{"compound": "ScAsS", "space_group": "#62", "method": "DFT-r2SCAN", "ΔEf [eV atom⁻¹]": -1.5}
{"compound": "In₄GaP₅", "space_group": "#5", "experiment": "Ga0.2In0.8P (alloy, F-43m): band gap 1.54 eV (single crystal, 300 K, direct, absorption)", "method": "DFT-HSE06", "calculated minimum direct energy gap [eV]": 1.56, "calculated band gap with SOC [eV]": 1.53, "mass per unit volume [g/cm³]": 4.63, "signed distance to the hull of all other phases (positive above) [meV atom⁻¹]": 11}